Simulation summary

Calculations on a sheet of GeBi2S4 in R-3m (2 layers) with r2SCAN yield a me* of 0.17 m₀.

Calculations on Bi2InSbSTe5 in Pm with mBEEF (remark: doubtful) yield a me* of 0.18 m₀.

Calculations on rhombohedral CdPb3S2Se2 in R-3m, #166 with r²SCAN+rVV10 yield a me* of 0.25 m₀.

With r2SCAN, we obtain for Te2SeSO8 in Cm a me* of 0.57 m₀.

With r2SCAN, we obtain for InAlS2 in Ima2 a me* of 0.35 m₀.

With LDA, we obtain for CuAsSe2 in Pna21 (remark: doubtful: the gap is so narrow that the bands may be inverted) a me* of 0.65 m₀.

Calculations on orthorhombic SnZn2SiN4 in Pmn21, #31 with TASK yield a me* of 0.25 m₀.

With HISS, we obtain for monoclinic ScLu2Mg3N3O3 in C2/m, #12 a me* of 0.30 m₀.

With PBEsol, we obtain for wurtz-stannite AgCd2GaSe4 in Pmn21 a me* of 0.05 m₀.

With OFR2, we obtain for rhombohedral ordered Rb0.8K0.2H in R-3m, #166 (remark: doubtful) a me* of 0.51 m₀.

With rVV10, we obtain for Sn5S6Se4 in C2/m (remark: doubtful) a me* of 0.33 m₀.

With PBEsol, we obtain for orthorhombic ordered Hg0.25Mg0.75Te in Pmm2, #25 a me* of 0.14 m₀.

Calculations on AlGa3Se6 in Cm with r2SCAN (remark: doubtful) yield a me* of 0.24 m₀.

Calculations on rhombohedral Zn2Hg2CdS5 in R3m, #160 with r2SCAN yield a me* of 0.11 m₀.

With HISS, we obtain for monoclinic ordered HfS1.5Se0.5 in P21/m, #11 (remark: doubtful) a me* of 0.56 m₀.

Calculations on Sr5Nb4O15 in P-3m1 with r2SCAN yield a me* of 0.86 m₀.